Computed values

Formula & System & Functional & Remark & Result \\
\hline
an Al vacancy near the interface of SiO2 on the polar faces of Al0.25Ga0.75N & 3.1 Å into the Al0.25Ga0.75N from interface 1, the metal face, (0001), of Al0.25Ga0.75N against SiO2, at a site bonded to 4 N & DFT-HSE06 & one site in one model; a metastable level; the defect moves or rebonds away from this site; not converged with the cell's size; this method missed its lab check & E$_t$ − E$_v$ (+3/+2), Al$_{0.25}$Ga$_{0.75}$N 1.24 eV; (+3/+2) charge transition level below the CBM of Al$_{0.25}$Ga$_{0.75}$N 2.48 eV; (+3/+2) charge transition level above the a-SiO$_2$ VBM 2.17 eV; depth of the (+3/+2) defect level below the conduction band edge of amorphous SiO$_2$ 5.30 eV \\
O replacing N near the interface between an Al$_2$O$_3$ overlayer and Al$_{0.25}$Ga$_{0.75}$N(0001) & Al$_2$O$_3$/Al$_{0.25}$Ga$_{0.75}$N interface 1, gallium-polar (0001) orientation of the Al$_{0.25}$Ga$_{0.75}$N, 3.6 Å into the Al$_{0.25}$Ga$_{0.75}$N & TASK & one site in one model; a metastable level in HSE06; the same calculation in HSE06 missed its lab check & E$_t$ − E$_v$ (0/-1), Al$_{0.25}$Ga$_{0.75}$N 3.26 eV \\
an N vacancy with added H near the interface of Si3N4 on the polar faces of Al0.25Ga0.75N & 1.4 Å into the amorphous Si3N4 from interface 2, the N face, (000-1), of Al0.25Ga0.75N against Si3N4 & DFT-r2SCAN & one site in one model; one charge is only metastable; the same calculation in HSE06 missed its lab check & E$_t$ − E$_v$ (+1/0), Al$_{0.25}$Ga$_{0.75}$N 0.17 eV \\